Within r2SCAN+U, Na3VF6 (sodium hexafluorovanadate(III)) (P2_1/c, #14) is found to have a first moment of the normalized sodium partial phonon density of states of 193 cm⁻¹, a first moment of the normalized vanadium partial phonon density of states of 330 cm⁻¹ and a first moment of the normalized fluorine partial phonon density of states of 271 cm⁻¹.